First-principles data

NpN (neptunium mononitride) (P63/mmc, #194) by DFT-r2SCAN (remark: doubtful) → bulk elastic modulus 134 GPa